{"formula": "Na2Al2O(BO3)2", "sg": "Cc", "xc": "r2SCAN shifted to the HSE06 gap", "refractive index at 589 nm (nearly perpendicular to the ab plane)": 1.51, "refractive index at 589 nm (along b)": 1.56, "refractive index at 589 nm (at 3° from a)": 1.57}
{"formula": "Sr2Pt2Ga3Sn", "sg": "Cm", "xc": "r²SCAN", "states at the Fermi level [per eV per atom]": 0.41}
{"formula": "BaCoGa6", "sg": "P4/mmm", "xc": "r²SCAN", "electrons per atom (filled shells, Ba 5p)": 5.9, "band centre from the Fermi level (filled shells, Ba 5p) [eV]": -13.42, "electrons per atom (filled shells, Co 3d)": 7.8, "band centre from the Fermi level (filled shells, Co 3d) [eV]": -2.21, "electrons per atom (filled shells, Ga 4s)": 1.1, "band centre from the Fermi level (filled shells, Ga 4s) [eV]": -6.52}
{"formula": "PbN2Cl2", "sg": "C2/m", "xc": "r2SCAN+rVV10 shifted to the HSE06 gap", "onset of direct absorption at 1 per μm [eV]": 4.69, "calculated onset above band gap [eV]": 0.70, "onset of direct absorption at 10 per μm [eV]": 5.18, "direct absorption at 589 nm [per μm]": 0.00, "efficiency of an ideal solar cell 0.5 μm thick by direct absorption [%]": 0.0}